1. L12 MgAl$_{3}$: r2SCAN calculated E$_{g}$ 0.0 eV
2. cubic HfO$_{2}$(110) on top of cubic CuI(110): r²SCAN+rVV10 with HSE06 band edges barrier height for holes going from HfO$_{2}$ to CuI -3.28 eV, barrier height for electrons going from CuI to HfO$_{2}$ -0.399 eV
3. P4/mbm Nb3Si2(100) on I4/m Hf5Te4(110), fit 2: r²SCAN+rVV10 work of separation (WoS) 2.11 J/m², shortest nearest-neighbor distance across the interface 2.62 angstrom, contact potential difference (CPD) -0.0674 eV
4. CaAuGa (space group Pnma), (210) surface: r2SCAN work function Φ 3.3 eV
5. tetragonal InGaSb$_{2}$(112) [zincblende (110)] contacted by fluorite-type DyH$_{2}$(111), lattice match 3: r²SCAN+rVV10 with HSE06 band edges (remark: this method failed a lab check: a barrier's change between two metals on one substrate; 4f levels left out) Schottky barrier height for electrons -0.0465 eV, Schottky barrier height for holes 0.159 eV
6. Pt/AlAs(110) Schottky contact: r²SCAN with HSE06 band edges (remark: this method failed a lab check: a barrier's change between two contacts on one III–V crystal; this method failed a lab check: a barrier's change between two nitrides or other such compounds on Si or Ge) Schottky barrier height for electrons 1.04 eV, Schottky barrier height for holes 0.951 eV [experimental value: Pt on AlAs: Schottky barrier for electrons = 1 eV (300 K, n-type, highest reported value)]
7. Gd/AlP(001) Schottky contact: r²SCAN with HSE06 band edges (remark: this method failed a lab check: a barrier's change between two contacts on one III–V crystal; this method failed a lab check: a barrier's change between two nitrides or other such compounds on Si or Ge; 4f levels left out) Schottky barrier height for electrons 0.257 eV, Schottky barrier height for holes 2.00 eV
8. tetragonal CuAlSe$_{2}$(103) on hexagonal K$_{3}$P(10$\bar{1}$0): r²SCAN+rVV10 work of separation (WoS) 0.642 J/m², shortest nearest-neighbor distance across the interface 3.16 angstrom, interface dipole (ID) 2.90 eV
9. Pnna GeAsSe(001) on Pna21 CdP2(010): r²SCAN+rVV10 work of separation (WoS) 0.336 J/m², shortest nearest-neighbor distance across the interface 2.90 angstrom, interface dipole (ID) -0.281 eV
10. Fe(110) on valentinite-structured Sb$_{2}$O$_{3}$(100): r²SCAN+rVV10 (remark: this method failed a lab check: a work of adhesion's change between two substrates) interfacial cleavage energy 0.950 J/m², W$_{adh}$ (upper limit 2 × metal surface energy) 0.949 J/m², equilibrium contact angle 132 deg
11. monoclinic Y$_{2}$GeO$_{5}$(20$\bar{1}$) on X$_{1}$-La$_{2}$SiO$_{5}$(010): r²SCAN+rVV10 work of separation (WoS) 1.90 J/m², shortest nearest-neighbor distance across the interface 2.24 angstrom, interface dipole (ID) 0.349 eV
12. cubic GaP(110) on top of monoclinic La$_{2}$Si$_{2}$O$_{7}$(011): r²SCAN+rVV10 with HSE06 band edges barrier height for holes going from GaP to La$_{2}$Si$_{2}$O$_{7}$ 2.31 eV, barrier height for electrons going from La$_{2}$Si$_{2}$O$_{7}$ to GaP -2.43 eV
13. cubic Ge(100) on tetragonal BaTiO$_{3}$(100): r²SCAN+rVV10 work of separation (WoS) 1.58 J/m², shortest nearest-neighbor distance across the interface 1.97 angstrom, interface dipole (ID) 0.294 eV
14. P63/mmc Ti3Al(0001) on P63/mmc Mg(0001): r²SCAN+rVV10 work of separation (WoS) 2.42 J/m², shortest nearest-neighbor distance across the interface 2.65 angstrom, contact potential difference (CPD) 0.529 eV
15. orthorhombic YSi(010) on L12 HfIr$_{3}$(110): r²SCAN+rVV10 work of separation (WoS) 4.63 J/m², shortest nearest-neighbor distance across the interface 2.41 angstrom, contact potential difference (CPD) -2.29 eV
16. rhombohedral LaCuO$_{2}$(01$\bar{1}$2) on rhombohedral CuGaO$_{2}$(01$\bar{1}$2): r²SCAN+rVV10 work of separation (WoS) 1.28 J/m², shortest nearest-neighbor distance across the interface 1.96 angstrom, interface dipole (ID) -1.70 eV